Simulation summary

RPBE on r²SCAN geometries gives Bi migration by the vacancy mechanism in ZrB2 (P6/mmm) (on Zr's site, paired with a vacancy of Zr) (remark: not checked against measurements; an upper bound; activation energies built on it missed their lab check) a barrier to migration parallel to the (001) plane of 5.25 eV, an upper limit on the migration energy for diffusion in all three dimensions of 7.96 eV and a highest saddle-point energy for solute jumps, relative to the most stable solute–vacancy pair of 1.24 eV.
DFT-r2SCAN predicts that As_Si at the C-core Lomer edge dislocation in SiC (F4̄3m, no. 216) (Burgers vector 1/2⟨110⟩, line along ⟨110⟩, glide plane (001), core structure: 5/7 ring, one defect per 12.3 Å of line) (remark: the crystal between the cell's cores is strongly sheared) has a shortest interatomic distance from As in the bulk crystal (charge state +1) of 1.93 angstrom and a q_Löwdin(As), bulk, defect charge +1 of 1.17 e.
CCSD(T)//ωB97X-D3(BJ) predicts that the gas-phase conversion of SiF₄ to SiCl₃SiF₃ via silylation by SiHCl₃ with release of HF (remark: not checked against measurements) has an enthalpy change from reactants to products at 298 K of 173.1 kJ/mol.
LAK on r²SCAN geometries gives an In atom (with a share of the trapped electrons; neighbours O at 2.15, 2.20, 2.21 and 2.29 Å; nearest metal In at 2.78 Å; 3.07 Å from the defect) at interstitial H (charge -1; as a hydroxyl; nearest metals In at 2.5 Å, In at 2.6 Å, In at 2.7 Å, In at 2.9 Å and In at 3.0 Å) in glassy In₂O₃ (remark: such values missed their lab check, which had only other elements; a learned potential made the glass; it may ionize in a larger cell; metals trap two of the electrons, and in HSE06 such forms are almost never as stable as charge +1) a C_Q(¹¹⁵In) of -156 MHz and an EFG asymmetry parameter η of 0.29.
HSE06+D3(BJ) predicts that V_O near the a-Al₂O₃/1L-MoS₂ interface (3-coordinated site (all Al) in amorphous Al₂O₃, 2.1 Å away from interface 1) (remark: one site in one model; one charge is only metastable; a nearby site is lower; a lower state of another sort isn't counted; includes a wider rearrangement of the stack; not converged with the cell's size; an unsure charge correction; a lower structure may be missing; this method missed its lab check) has a (+2/+1) charge transition level above the VBM of monolayer MoS₂ of 3.06 eV, an EC − ε(+2/+1) for monolayer MoS₂ of -0.94 eV, a (+2/+1) charge transition level above the a-Al₂O₃ VBM of 3.69 eV, a conduction band minimum of amorphous Al₂O₃ minus the (+2/+1) charge transition level of 1.75 eV, a (+2/0) charge transition level above the VBM of monolayer MoS₂ of 2.36 eV and an EC − ε(+2/0) for monolayer MoS₂ of -0.24 eV.
DFT-HSE06 predicts that oxygen vacancy near the SiO₂/Ge(001) interface (2-coordinated site (all Si) in amorphous SiO₂, 2.8 Å away from interface 2) (remark: one site in one model; one charge is only metastable; not converged with the cell's size; this method missed its lab check) has a 1D configuration coordinate offset ΔQ, charge states +2/+1 of 4.4 amu^½ Å.
PBEsol on r²SCAN+rVV10 geometries gives a short-circuited capacitor of (100)-oriented tetragonal Hf₀.₅Zr₀.₅O₂ (space group P42/nmc) with (0001)-oriented ruthenium electrodes (8 cation planes thick, ordered alloy, clamped to the polar phase's lattice, pseudocubic indices, fourfold axis in the plane along the polar phase's long axis, hcp Ru strained to fit the film, abrupt single-domain model) (remark: not checked against measurements; the electrode is strained by up to 5.9%) a total energy of the capacitor minus that of its polar-film counterpart of 76 meV per formula unit and an interface and electrostatic-field part of the energy difference from the polar capacitor of 0.16 J m⁻².
DFT-HSE06 predicts that a pair made of substitutional beryllium on the aluminum site and a missing nitrogen atom in wurtzite AlN (P6₃mc, no. 186) (charge +1, spin 1/2, about Cs symmetry, nucleus: Al with 3 N at 1.84 to 1.85 Å, with the most spin, mean of 2 alike) (remark: the isotropic part lacks core polarization) has an aluminum-27 A-tensor principal value closest to zero of 75.8 MHz, an aluminum-27 A-tensor principal value ranked second by magnitude of 76.3 MHz and an aluminum-27 A-tensor principal value with the largest magnitude of 123 MHz.
HSEsol predicts that a pair made of a missing oxygen atom and a missing silicon atom in α-quartz SiO₂ (P3₂21, no. 154) (lowest-energy configuration for each charge state) (remark: depends on the cell's size; not checked against measurements) has a relaxation volume for q = -1, EF at the VBM of -20.3 Å³ and a ΔV_rel (q = -1, EF = EC) of -37.0 Å³.
ωB97M-V//r²SCAN+rVV10 predicts that the etch reaction ScF3(s) + NH3(g) → ScF2(NH2)(g) + HF(g) of bulk ScF3 (Pm-3m) (remark: only r2SCAN+rVV10 has a lab check's verdict) has an energy of the overall reaction per atom removed of 5.03 eV.
r²SCAN + one-dimensional multiphonon theory with HSE06 coupling gives Sn on Ga's site next to a vacancy of O in β-Ga2O3 (C2/m) (on the Ga site with 6 O neighbours at a mean 2.00 Å and the O site with 4 Ga neighbours at a mean 2.01 Å, net spin 1 μB at charge +2 and 0 μB at charge +1, in a metastable form at charge +2 and +1) (remark: one charge is never the lowest (negative U); the pair isn't bound at some charges; the host also self-traps holes; the repulsion is overstated; such values missed their lab check badly, and real capture can be far faster) a direct multiphonon hole capture cross-section at room temperature, charge state +1 of 1.5e-20 cm².
ωB97M-V/SMD//B3LYP-D4 predicts that Ta–N bond cleavage in TaO(OH)₂-NHTaO(OH)₂ (a cluster model of an oxidized tantalum nitride surface) by HF in aqueous solution (extra explicit waters: 3, etchant: 1 M, path: new group binds to the metal first) (remark: this method missed its lab check; the metal has fewer neighbors than in many solids, so may react far more easily than its film; the metal may hold too few waters; ωB97M-V's barriers on metals are below measured ones; forms with a further bridge, which can be much lower, were left out) has a free energy of activation ΔG_act (25 °C, max. rise from reactants or any prior minimum) of 51.6 kJ/mol and a decadic logarithm of the Eyring–Polanyi rate per bond in s⁻¹ at 25 °C with etchant at 1 mol dm⁻³ of 3.7.
rev-vdW-DF2 predicts that SiHI2 adsorbed on Si-terminated CoSi2(111) precovered with 9.0 Cl per nm² (1.12 nm² cell) (remark: this method missed its lab check on clean surfaces; an adsorbed state may be short-lived; may include a further rebuilding of the surface) has a change in adsorption energy relative to the clean surface (positive = weaker binding) of 2.29 eV.
r²SCAN+rVV10 gives the band of the antisymmetric Si-O stretch of O bonded to C and Si (mixed with the O-C stretch of CH3 bonded to O; one mode per cell) at the reacting site after the step Si-H* + Si(nPr)(OMe)3 → Si-Si(nPr)(OMe)2* + MeOH on 2×1-reconstructed (100) face of silicon with one hydrogen atom chemisorbed on every dimer atom (1.2 nm² per periodic cell) (remark: not checked against measurements; the product may have lower forms) an IR band intensity per simulation cell (electric field along the surface normal) of 8.7 km/mol.
r²SCAN+rVV10 gives the etch step *TiCl2 + *Cl → TiCl3(g) (the Ti is an adatom, and takes Cl from the terrace) on Ti(0001) with 3.4 Cl/nm² on the terrace (1.19 nm² slab cell) (remark: not checked against measurements; r2SCAN+rVV10's magnetism here may be an artefact) an activation energy from an intermediate of 0.78 eV and an Ea,reverse relative to an intermediate of 0.58 eV.
PBEsol ΔSCF on r²SCAN+rVV10 geometries predicts that a Mo atom (in ClMoO2; bonded to 2 O and Cl, and to Ni of the surface) of reacted MoO2Cl2 (split into ClMoO2 (on Ni) and Cl (on Ni)) on uncovered (111) face of nickel (adsorbed at an areal density of 1.20/nm²) (remark: its lab check passed, but had no case like this; its calibration, in a metal, may not carry over; other products may be lower; less sure for a transition metal in a compound) has a BE(Mo 3d5/2) relative to the Fermi edge with single-line experimental calibration of 229.27 eV.